{"formula": "LaAuSb", "sg": "P63/mmc", "case": "Sn substituting for Sb, 1 in 12", "xc": "HSE06", "remark": "doubtful: it includes the strain energy of another functional's geometry", "substitution energy E_sub [eV]": 0.5}